First-principles data

Within LDA, Si<sub>2</sub>GeC (P-4m2) (remark: doubtful: the cell and its end members may not have kept one structure) is found to have an energy of mixing ΔE<sub>mix</sub> (reference states: SiGe and SiC, both in space group F-43m) of 419.2 meV atom⁻¹.
Si<sub>4</sub>GeC<sub>3</sub> (P-43m) was studied in LDA, where its energy of mixing ΔE<sub>mix</sub> (reference states: SiGe and SiC, both in space group F-43m) equals 404.4 meV atom⁻¹.